Calculated properties

PBEsol ΔSCF on r2SCAN+rVV10 geometries predicts that a surface Ti atom (bonded to 5 N, and to S of the adsorbate; 0.1 Å below the adsorbate-free surface's top heavy atom) beside intact adsorbed thiophene on clean TiN(100) surface (θ = 0.86 nm⁻²) (remark: its lab check passed, but had no case like this) has a core-level Ti 2p3/2 binding-energy shift (relative to the substrate's own line) of 0.06 eV.

PBEsol ΔSCF on r2SCAN+rVV10 geometries predicts that a surface Ti atom (bonded to 6 Si, and to 2 F of the adsorbate; level with the adsorbate-free surface's top heavy atom) beside intact adsorbed MoF6 on clean (001) face of TiSi$_2$ in the C54 structure (θ = 0.64 nm⁻²) (remark: its lab check passed, but had no case like this; the thin slab distorts; the surface is metastable, as it has a lower form; partly dissociated, with a bond stretched by over 18%; at best metastable, as a reacted form is lower; a bond of the surface opens) has a core-level Ti 2p3/2 binding-energy shift (relative to the substrate's own line) of 0.96 eV.

PBEsol ΔSCF on r2SCAN+rVV10 geometries predicts that a Ti atom (in Cl2Ti; bonded to 2 Cl, and to 4 Ir of the surface) of the adsorbed product of the step TiCl3* → TiCl2* + Cl* (earlier: TiCl4 dissociates at its bond to Cl) on clean Ir(111) surface (θ = 0.98 nm⁻²) (remark: not checked against measurements; the product may have lower forms; less sure for a transition metal in a compound) has a core-level Ti 2p3/2 binding-energy shift (relative to Ti bonded to 4 Cl in gaseous TiCl4, after adding the adsorbate-free surface's work function) of -4.25 eV.

HSE06 ΔSCF on r2SCAN+rVV10 geometries predicts that a surface Ti atom (bonded to 6 O; 1.5 Å below the adsorbate-free surface's top heavy atom) beside the adsorbed product of the step O-TiCl3* + H2O → O-TiCl2(OH)* + HCl (earlier: TiCl4 binds at O-H and loses Cl as HCl) on hydroxylated anatase TiO2(001), with 4.7 terminal OH per nm² (coverage 0.78 per nm²) (remark: its lab check passed, but had no case like this; the real surface's full reconstruction is left out; the product may have lower forms; less sure for a transition metal in a compound) has a core-level Ti 2p3/2 binding-energy shift (relative to the substrate's own line) of 0.09 eV.

PBEsol ΔSCF on r2SCAN+rVV10 geometries predicts that a Ti atom (in ITi; bonded to I, and to 2 O and 2 Ru of the surface) of reacted TiI4 (split into ITi (on O and Ru) and 3 × I (on Ru)) on Ru(0001)-(2×2) with 0.25 ML of O in hcp sites (θ = 0.99 nm⁻²) (remark: not checked against measurements; other products may be lower; less sure for a transition metal in a compound) has a core-level Ti 2p3/2 binding-energy shift (relative to Ti bonded to 4 I in gaseous titanium tetraiodide, after adding the adsorbate-free surface's work function) of -2.82 eV.

HSE06 ΔSCF on r2SCAN+rVV10 geometries predicts that a Ti atom (bonded to 4 Cl, and to 2 O of the surface) of intact adsorbed TiCl4 on bare amorphous InGaZnO4 (coverage 0.86 per nm²) (remark: not checked against measurements; one small patch, and a learned potential made the glass; less sure, as electrons probably drifted into a level that the hole pulls down; less sure for a transition metal in a compound) has a core-level Ti 2p3/2 binding-energy shift (relative to Ti bonded to 4 Cl in gaseous TiCl4) of -0.59 eV.

PBEsol ΔSCF on r2SCAN+rVV10 geometries gives a Ti atom (bonded to 4 Cl, and to O of the surface) of intact adsorbed TiCl4 on clean ($\bar{1}$11)-oriented monoclinic HfO$_2$ surface (θ = 0.76 nm⁻²) (remark: not checked against measurements; less sure, as electrons probably drifted into a level that the hole pulls down; less sure for a transition metal in a compound) a core-level Ti 2p3/2 binding-energy shift (relative to Ti bonded to 4 Cl in gaseous TiCl4) of -1.57 eV.

r2SCAN ΔSCF on r2SCAN+rVV10 geometries gives a Ti atom (bonded to 4 I, and to Ni of the surface) of intact adsorbed TiI4 on clean NiAl(110) surface (θ = 1.08 nm⁻²) (remark: not checked against measurements; at best metastable, as a reacted form is lower; less sure for a transition metal in a compound) a core-level Ti 2p3/2 binding-energy shift (relative to Ti bonded to 4 I in gaseous titanium tetraiodide, after adding the adsorbate-free surface's work function) of -3.63 eV, an initial-state part of the Ti 2p3/2 shift (relative to Ti bonded to 4 I in gaseous titanium tetraiodide, after adding the adsorbate-free surface's work function) of -0.64 eV and a final-state (screening) part of the Ti 2p3/2 shift (relative to Ti bonded to 4 I in gaseous titanium tetraiodide, after adding the adsorbate-free surface's work function) of -2.99 eV.